With DFT (r2SCAN), we obtain for a neutral Ge monovacancy (V_Ge) in SnGe2SiO8 in Cmmm, orthorhombic (24-site supercell) a net spin moment of the cell of 4 μB and a largest spin moment on one atom of 0.581 μB.
Calculations on a neutral Na interstitial in NaSrCuF6 in P312 (27-atom cell) with DFT (r2SCAN) yield a net spin moment of the cell of 5 μB and a largest spin moment on one atom of 1.215 μB.
Calculations on neutral O in an interstitial position (O_i) in Fe6PdNi5 in Cmmm, orthorhombic (36-site supercell) with GAM (remark: doubtful) yield a net spin moment of the cell of 63.21 μB.
With DFT-LDA, we obtain for Na substituting for Si (Na_Si) in Ba3SiO5 in I4/mcm, tetragonal (1-in-4 replacement) a net spin moment of the cell of 3 μB and a largest spin moment on one atom of 0.462 μB.
Calculations on a neutral Na interstitial (Na_i) in Na2YAgI6 in R3, rhombohedral (30-site supercell) with DFT (r2SCAN) (remark: doubtful: the moment doesn't fit the electron count, so bands are partly filled on this k-mesh) yield a net spin moment of the cell of 0.837 μB and a largest spin moment on one atom of 0.204 μB.
Calculations on a neutral Mg monovacancy (V_Mg) (site 1 of 2) in Mg2Zn6S7Se in Cm, monoclinic (32-site supercell) with DFT (r2SCAN) (remark: doubtful: the moment doesn't fit the electron count, so bands are partly filled on this k-mesh) yield a net spin moment of the cell of 1.87 μB and a largest spin moment on one atom of 0.381 μB.
Calculations on Fe substituting for Cu (Fe_Cu) in Cu2HgSnTe4 in I-42m, tetragonal (1-in-8 replacement) with DFT (r2SCAN) (remark: doubtful: the moment doesn't fit the electron count, so bands are partly filled on this k-mesh) yield a net spin moment of the cell of 3.37 μB and a largest spin moment on one atom of 3.150 μB.
Calculations on Mo substituting for Ti (Mo_Ti) (site 1 of 2) in BaTiO3 in C222_1, orthorhombic (1-in-6 replacement) with r2SCAN+rVV10 yield a net spin moment of the cell of 2 μB and a largest spin moment on one atom of 1.053 μB.
With DFT (PBEsol), we obtain for Cr substituting for vanadium (Cr_V) in SrV2O5 in Pmmn, orthorhombic (1-in-8 replacement) (remark: doubtful: it relaxed to a cell whose proportions differ from the given one's by over 8%) a net spin moment of the cell of 1 μB and a largest spin moment on one atom of 1.639 μB.
Calculations on a neutral H interstitial (H_i) in CsH4AlO2F4 in C2/c, monoclinic (24-site supercell) with optPBE-vdW yield a net spin moment of the cell of 1 μB.
With LAK, we obtain for a neutral Mg vacancy in Mg2ZrO4 in C2/m (42-atom cell) a net spin moment of the cell of 2 μB and a largest spin moment on one atom of 0.565 μB.
With r2SCAN+rVV10, we obtain for Cu substituting for Cd (site 2 of 6) in Cd8S7Se in Pmm2 (1 in 16) a net spin moment of the cell of 0.996 μB and a largest spin moment on one atom of 0.360 μB.